Simulation summary

Crystal & Symmetry & Case & Functional & Remark & Result \\
\hline
Pt2Al3 & P-3m1 & jump of one host Al atom into a neighboring Al vacancy, 2.87 Å jump with fractional vector 0.33, 0.67, -0.29, from the 2d Al site to an equivalent one & PBEsol & not checked against measurements & migration barrier 0.75 eV \\
reduced-density amorphous InGaZnO4 (ρ = 4.75 g cm⁻³) & - & O atom (neighbours Ga at 1.91 Å (which has 4 O), Zn at 1.95 Å (4 O), In at 2.15 Å (5 O), In at 2.49 Å (5 O); H at 2.24 Å; 2.24 Å from the defect) at interstitial H (charge 0; as H on metal; nearest metals In at 2.3 Å, In at 2.5 Å, In at 2.6 Å, Ga at 2.7 Å and In at 2.8 Å) & HSE06 on r2SCAN geometries & a learned potential made the glass; the structure isn't a minimum in HSE06; this form is never the stable one in HSE06 & ¹⁷O a_iso -22.5 MHz; ¹⁷O hyperfine coupling Axx (smallest-magnitude principal value) -9.1 MHz; ¹⁷O hyperfine coupling Ayy (intermediate-magnitude principal value) -9.2 MHz; largest-magnitude ¹⁷O A-tensor principal component -49.3 MHz \\
a-Al2O3 with a surface OH coverage of 7.2 per nm² & - & H2 adsorbed on a full inhibitor layer of aniline (bound by aniline + OH* → C6H6N* + H2O; 4.5 per nm²), 1.11 nm² periodic slab model & rev-vdW-DF2//r2SCAN+rVV10 & r2SCAN+rVV10 missed its lab check on layers' densities and losses; one patch of a glass that a learned potential made; the slab has a lower form & E_ads of the molecule (negative = bound) -0.05 eV \\
α-cristobalite SiO2(101) with 4.9 Si-H per nm² & - & etch step (*O)3SiH + HF(g) + HF(g) → (*O)2SiHF + *OH + HF(g) (HF breaking the Si-O back bond, with a second HF as the proton's relay), 1.63 nm² cell & r2SCAN+rVV10 & this method missed its lab check on barriers & forward barrier from the adsorbed state 0.85 eV; E(TS) − E(separated reactants) 0.07 eV; activation energy of the reverse reaction starting from the adsorbed products 0.42 eV; overall energy barrier (largest increase from any state to a subsequent one, including desorption) 0.85 eV \\
In3S4 & Fd-3m & r2SCAN structure & HSE06 + Boltzmann transport with a constant mean free path & the same calculation in r2SCAN missed its lab check & ordinary RH at 295 K (low-field limit, negative if electron-like) -8.94 ×10⁻¹⁰ m³/C \\
breakup of a free Cd(OH) molecule into atomic cadmium and OH⁻ on electron capture & - & - & PBE0-D3(BJ)//ωB97X-D3(BJ) & not checked against measurements & 0 K thermochemical threshold energy -0.22 eV \\
substrate-free Hf0.5Zr0.5O2 film with a thickness of 8 cation layers, cut parallel to the (001) plane of the polar Pca21 crystal & - & [001] polar axis, layer-by-layer Hf/Zr ordering, O → 2 F exchange on both faces (2 per face per 26 Å²), faces assigned by as-cut polarity & r2SCAN+rVV10 & not checked against measurements; the film left that phase as it relaxed, and what it became depends on the search & average bond length of 2-fold coordinated F at the positive polar surface 2.11 Å; average net atomic charge (Bader) of fluorine with 2 cation neighbors at the polarization's positive face -0.75 e; average bond length of 3-fold coordinated O at the positive polar surface 2.07 Å; average net atomic charge (Bader) of oxygen with 3 cation neighbors at the polarization's positive face -1.29 e \\
elementary step CH2CHCHCH2O* + * → CH2CHCHCHO* + H* on Ru(0001) & - & - & RPBE//rev-vdW-DF2 & not checked against measurements & reaction energy with each species adsorbed separately -0.40 eV \\
amorphous indium-zinc oxide (5:1 In:Zn) & - & Zn atom (bonded to 4 O; 2.25 Å from the defect) at interstitial H (charge +1; as a hydroxyl; nearest metals Zn at 2.2 Å, In at 2.5 Å, In at 2.5 Å, Zn at 2.7 Å and In at 2.8 Å) & r²SCAN & not checked against measurements; a learned potential made the glass; without the cell's charged background, about 0.2 eV higher per unit of positive charge; with the core hole its sign may differ & ΔEB(Zn 1s, initial state) with respect to the pristine-film Zn average 0.20 eV; initial-state ΔBE(Zn 1s) vs. the same atom without the defect 0.23 eV \\
gaseous PtO⁻ & - & doublet, anion of: platinum monoxide & ωB97X-D3(BJ) & - & Pt-O internuclear distance 1.768 Å \\
NH3* → NH2* + H* on Mo(110) precovered with 4.5 N(CH3)2/nm² & - & periodic surface cell of 1.12 square nanometres & rev-vdW-DF2 & not checked against measurements; the layer rearranges into a higher form than its reference, and a lower one may exist & reaction energy with each species adsorbed separately -1.05 eV \\
reaction Al(Cp)* → Al* + (Cp)* on Al-terminated Al3Ti(110) & - & - & harmonic transition-state theory on RPBE//rev-vdW-DF2 & - & 200 °C forward rate constant, log10(k/s⁻¹) 3.1; 300 °C forward rate constant, log10(k/s⁻¹) 4.8; 400 °C forward rate constant, log10(k/s⁻¹) 6.0; log10 of the reverse rate constant in s⁻¹ at 300 °C, per site at unit coverages 9.2; log₁₀ of the surface reaction probability per collision from the gas phase at 300 °C -0.6 \\
a-HfO2 with a surface OH coverage of 6.7 per nm² & - & reaction MoO2Cl2 → MoO2Cl* + Cl* at a full inhibitor layer of trimethoxy(propyl)silane (bound by Si(nPr)(OMe)3 + H* → SiC5H13O2* + CH4O; 2.5 per nm²), less one molecule per cell,, 1.19 nm² surface unit cell, gas-phase pressure of 10 Pa & transition-state theory on HSE06-D3(BJ)//r2SCAN+rVV10 & not checked against measurements; from a constrained structure, not a true saddle; one patch of a glass that a learned potential made; the product can fall back, so it assumes a further step that takes 1 s; with estimated vibrations & log10 of the site-normalized net reaction rate in s⁻¹ at 250 °C, with competing channels neglected -1.5; log10 of the site-normalized net reaction rate in s⁻¹ at 400 °C, with competing channels neglected -2.1; log10 of the site-normalized net reaction rate in s⁻¹ at 550 °C, with competing channels neglected -4.1 \\
fragmentation of surface-bound Ti(cyclo[CCHCHCHCHCH]) into Ti and cyclo[CCHCHCHCHCH] adsorbates on the (100) face of TiN (N/Ti-terminated) & - & - & r2SCAN+rVV10//rev-vdW-DF2 & this method puts whole depositions too far uphill & reaction energy with each species adsorbed separately 1.94 eV \\
gaseous PMe2(iPr) & - & name: isopropyldimethylphosphine & PBE0-D3(BJ)//ωB97X-D3(BJ) & - & IE_v 8.17 eV \\
AlN(10-10), with one NH2 on each top Al and one H on each top N & - & band of the bend of NH bonded to Al and Hf (the lower in wavenumber of 2 such; one mode per cell) at the reacting site after the step N-H* + HfCl4 → N-HfCl3* + HCl, 0.9 nm² cell & HSE06-D3(BJ) & the product may have lower forms & vibrational frequency in the harmonic approximation 772 cm^-1 \\
bixbyite indium oxide & - & N(O)-H(i) complex, charge +1, spin 1/2, about C1 symmetry, nucleus: In with 5 O at 2.09 to 2.20 Å and 1 N at 2.55 Å, 2.55 Å from the atom with the most spin & r2SCAN on HSE06 geometries & this charge is never the stable one & indium-115 quadrupole coupling constant eQV_zz/h -98.6 MHz; spin density integrated over the atom's Voronoi cell 0.010 electrons \\
amorphous gallium zinc oxide (Ga:Zn = 1:2 in atomic ratio) with interstitial oxygen & - & site hosting a peroxide anion at net defect charge 0, cation–O distances 1.95 Å (Ga), 2.07 and 2.25 Å (both Zn) for one atom, 2.07 and 2.09 Å (both Zn) for the other & HISS & a learned potential made the glass; not checked against measurements, and a related check on crystals missed; a single hole may be bound too weakly; one site in one model & (−/0) charge transition level below the CBM 1.86 eV; (2−/−) charge transition level below the CBM 2.15 eV; (−/0) charge transition level above the VBM 1.80 eV; (2−/−) charge transition level above the VBM 1.51 eV \\
free-standing α-Ga2O3(01-12) thin film (corundum, R-3c, 8 cation layers) & - & indices in the a, b, c = 5.0, 5.0, 13.4 Å setting, adsorbate-free & one-shot HSE06 on r2SCAN+rVV10 orbitals and geometries & this method missed its lab check; the k-mesh can miss a band edge & IE from the bulk valence band edge (two-face mean) 8.07 eV \\
interstitial N at the Σ3 (112)[1-10] symmetric tilt grain boundary in L12 Al3Sc & - & 1.22 solute atoms/nm² & PBEsol + Landauer transport & the same calculation in r2SCAN missed its lab check on pure metals' clean boundaries; may not be converged & added area-specific resistance vs. the undoped boundary 0.19 fΩ m²; area-specific resistance 1.93 fΩ m²; average probability of electron reflection 52.1 %; specific Landauer conductance (per unit area) 0.2703 ×10¹⁵ S/m² \\
amorphous InGaZnO_x (In/Ga/Zn molar ratio 1/3/2) & - & Zn atom (bonded to 4 O; 3.77 Å from the defect) (the lower in coupling of 2 such) at an O vacancy holding two H (charge 0; as two H on metals; the missing O was bonded to 2 Ga and 1 Zn; nearest metals Ga at 1.7 Å, Zn at 2.0 Å, Ga at 2.0 Å, Ga at 3.1 Å and In at 3.4 Å) & LAK on r2SCAN geometries & such values missed their lab check; a learned potential made the glass; the sign means little, as η is near 1 & ⁶⁷Zn C_Q 17.3 MHz \\
cyclo[C(CHCH)CCHCHCH]* + O* → cyclo[C(CCH)CCHCHCH]* + OH* on Rh(211) & - & - & optB88-vdW//rev-vdW-DF2 & not checked against measurements & reaction energy with each species adsorbed separately -0.27 eV \\
reaction of adsorbed HCl with adsorbed O to give adsorbed OH and adsorbed Cl on the (110) surface of CoAl terminated by both Al and Co & - & - & optB88-vdW//rev-vdW-DF2 & not checked against measurements & reaction energy with each species adsorbed separately -1.26 eV \\
Si(100)-(2×1) slab with one OH at the same end of every dimer in a row and one H at the opposite end & - & C atom (in CH3; bonded to 3 H, and to Si of the surface) of reacted AlMe3 (split into C2H7AlO (with OH from the slab, on O) and CH3 (on Si)), surface concentration Γ = 0.85 nm⁻² & HSE06 ΔSCF on r2SCAN+rVV10 geometries & its lab check passed, but had no case like this; other products may be lower & C 1s core-level binding energy (CLBE, from the surface's pre-adsorption vacuum level, aligned to one measured peak) 288.39 eV \\